We ran r²SCAN on orthorhombic Bi3Sc4Se (Cmmm, orthorhombic) and found that its shear elastic modulus is 41 GPa and its tensile modulus is 101 GPa.
When monoclinic WLuO4 (P2/c, monoclinic) is calculated with r²SCAN+U, the phonon mean free path at 50% cumulative lattice thermal conductivity at room temperature (BTE, r2SCAN+U) is 34.6 nm, the four-phonon scattering fraction for heat-carrying modes at room temperature from the Boltzmann transport equation with r2SCAN+U is 4.3 % and the normalised phonon thermal conductivity κph/κph,bulk at grain size d = 50 nm and T = 300 K (r2SCAN+U) is 57.1 %.
We ran r²SCAN on cubic Ni2Ta3Si (Fd-3m, cubic) and found that its formation energy is -0.4 eV per atom.
When tetragonal ZnCuAgSiTe4 (I-4, tetragonal) (temperature: 600, bands: hse06, carriers: holes, doping: 19) is calculated with phonons at Γ and the response to a field (r²SCAN+rVV10), the relative permittivity εr (static, AMSET input) is 11.6 and the ħω_po is 24 meV.
We ran Boltzmann equation in r²SCAN+rVV10 on chalcopyrite InLiTe2 and found that its Wigner coherence term as a fraction of the total lattice thermal conductivity at room temperature (r2SCAN, Boltzmann transport) is 1.54 %, its κ_lat anisotropy (most conductive over least conductive direction) at room temperature in r2SCAN with a dispersion correction is 1.33, its vdW-corrected r2SCAN phonon thermal conductivity κph in the direction of poorest heat conduction at room temperature is 3.99 W/mK, its mean phonon Γ/ω (r2SCAN+vdW, 300 K) is 1.3 % and its BTE-calculated mean phonon thermal conductivity κph at room temperature using the r²SCAN functional is 4.43 W/mK.
When cubic ordered Mg0.25Cd0.75Se (P-43m, cubic) is calculated with r²SCAN, the density is 4.99 g/cm3, the E_compound − E_competing phases is 3 meV atom⁻¹ and the crystal binding energy relative to isolated atoms is 2.82 eV per atom.
When 4H-ZnS (P63mc, hexagonal) is calculated with r²SCAN, static, by perturbation theory, the zero-frequency NLO coefficient d for co-polarized fields, maximized over direction is 11.39 pm/V and the powder d_eff in the static limit is 5.76 pm/V.
We ran r²SCAN on the (100) surface plane of monoclinic Ca3Li4Si2N6 (C2/m, monoclinic) and found that its surface formation energy is 1.3 J m-2.